First-principles data

Formula & Space group & Case & Theory & Remark & Result \\
\hline
C₁₀H₄F₃NO₂S & P2₁/c & under 2 GPa pressure & DFT-LDA & doubtful & harmonic average of the effective mass of holes over crystal directions 4.791 m_0 \\
GaSiO₃ & P-31m & +0.75% [1-100]/[0001] shear strain & r2SCAN meta-GGA & - & harmonic average of the effective mass of holes over crystal directions 0.604 m_0; ΔE vs. the undeformed cell 0.059 meV atom⁻¹; shear stress τ 0.222 GPa \\
C10H2F4O2Te & P-1 & - & r²SCAN+D3(BJ) & doubtful & harmonic average of the effective mass of holes over crystal directions 5.113 m_0 \\
C₈H₄N₂S₂ & P2₁/c & - & r²SCAN+D3(BJ) & - & harmonic average of the effective mass of holes over crystal directions 2.502 m_0 \\
Ge4Se3Te & Pm & -0.8% uniaxial strain along [010] & rSCAN & - & harmonic average of the effective mass of holes over crystal directions 0.384 m_0 \\
Al₄In₂As₅Sb & P3m1 & - & DFT (PBEsol) & - & harmonic average of the effective mass of holes over crystal directions 0.203 m_0 \\
MgCu2HfTe4 & I-42m & - & r2SCAN meta-GGA & doubtful & harmonic average of the effective mass of holes over crystal directions 0.960 m_0 \\
C₂P₂O₆S₂ & C2/c & under 6 GPa pressure & r²SCAN+D4+SOC & - & harmonic average of the effective mass of holes over crystal directions 0.949 m_0 \\
In₂Bi₂Se₃Te₃ & R3m & - & rev-vdW-DF2 & doubtful: the gap is so narrow that the bands may be inverted & harmonic average of the effective mass of holes over crystal directions 0.387 m_0 \\
CaSc₂O₄ (calcium scandate) & Pnma & - & DFT (PBEsol) & - & harmonic average of the effective mass of holes over crystal directions 1.695 m_0 \\
Li₄SnS₄ (lithium orthothiostannate) & I-42m & - & r2SCAN meta-GGA & doubtful & harmonic average of the effective mass of holes over crystal directions 0.847 m_0 \\
MgSrO₄ & C2 & - & DFT (PBEsol) & - & harmonic average of the effective mass of holes over crystal directions 1.776 m_0; median optical transition energy 9.454 eV \\